{"formula": "LiLa2FeO6", "sg": "#148", "case": "substitutional copper on the iron site, 1 out of 4", "xc": "DFT-r2SCAN", "remark": "not the ground state", "net magnetic moment of the simulation cell (spin only) [μB]": 9, "largest local magnetic moment (spin contribution) [μB]": 2.458}
{"formula": "orthorhombic V2O5", "sg": "#59", "case": "(100) slab, t_film = 8.8 Å", "xc": "DFT-r2SCAN", "electron affinity (EA) [eV]": 5.7, "measured": "V2O5 (Pmmn): electron affinity 6.46 eV"}
{"formula": "Ti3VTe8", "sg": "#166", "xc": "rVV10", "atomic volume [A^3/atom]": 28}
{"formula": "Ta4FePt", "sg": "#124", "case": "(101) slab, t_film = 5.9 Å", "xc": "DFT-r2SCAN", "density of states N(E) averaged over approximately E_F ± 0.2 eV [states/eV per atom]": 1.024}